Simulation summary

* KNaGa3 (space group I4/mmm, #139): vdW-DF-cx E_f -0.2 eV/atom
* 3R-MoSSe (space group R3m, #160), free-standing 2D crystal, 1 layer: PET-OMat-S+D3(BJ) (machine-learned potential) E_f -0.7 eV/atom
* BaAg2As2 (space group I4/mmm): PET-MAD-S 1.6 (machine-learned potential) E_f -0.6 eV/atom
* In4B2P3As3 (space group Cm): r2SCAN meta-GGA E_f -0.1 eV/atom
* AgAlSSe (space group Cc, #9): DFT (PBE) E_f -0.7 eV/atom
* Al3InPAs2Sb (space group Amm2): r2SCAN meta-GGA E_f -0.2 eV/atom
* Fe3CoNi4B4 (space group Amm2, #38): LAK (remark: doubtful: it includes the strain energy of another functional's geometry) E_f -0.1 eV/atom
* ordered Ga0.6Al0.4P0.2As0.8 (space group Cm, #8): DFT (PBE) E_f -0.4 eV/atom
* tetragonal stannous oxide: MACE-MPA-0 (machine-learned potential) (remark: doubtful: it includes the strain energy of another functional's geometry) E_f -1.4 eV/atom [measured: formation enthalpy -286.2 kJ/mol, or -1.483 eV/atom (298 K)]
* Bi2Sb2Se5S, sheet: DFT-LDA (remark: doubtful: it includes the strain energy of another functional's geometry) E_f -0.3 eV/atom
* CeTe3 (cerium tritelluride) (space group Cmcm, #63): rev-vdW-DF2 E_f -1.0 eV/atom
* spinel magnesium indium sulfide: DFT-LDA (remark: doubtful: it includes the strain energy of another functional's geometry) E_f -0.9 eV/atom
* ordered MgSn0.5Si0.5O3 (space group R3, #146): rSCAN (remark: doubtful: it includes the strain energy of another functional's geometry) E_f -2.6 eV/atom
* Mg2ZnAl2Si3N8 (space group Pm): DFT-LDA E_f -1.3 eV/atom
* ordered ZnTe0.25S0.25Se0.5 (space group Cm, #8): DFT (PBE) E_f -0.6 eV/atom
* wurtzite mercuric selenide: PET-OMAD-S (machine-learned potential) E_f -0.2 eV/atom [measured: HgSe (α, F-43m): formation enthalpy -58 kJ/mol (298 K, average of high-temperature measurements, third law vapour pressure)]
* Rb2BiAsO6 (space group Fm-3m, #225): r2SCAN meta-GGA E_f -1.2 eV/atom
* Ti8Al2C3N3 (space group P3m1, #156): PET-OMAD-S (machine-learned potential) E_f -1.3 eV/atom
* RhNiAl2 (space group P4/mmm, #123): SevenNet-l3i5 (machine-learned potential) E_f -0.9 eV/atom
* Ti6BSi2 (space group P-62m): r2SCAN meta-GGA E_f -0.7 eV/atom
* Sr2TiPbO6 (space group P4mm, #99): r2SCAN meta-GGA E_f -2.6 eV/atom
* TiHfCN (space group R3m, #160): DFT (PBEsol) E_f -1.4 eV/atom
* Ni12Al2BiSb (space group Fmm2): DFT (PBEsol) E_f -0.2 eV/atom
* ordered MgSi0.5Ge0.5O3 (space group R3, #146): MACE-MPA-0 (machine-learned potential) E_f -2.6 eV/atom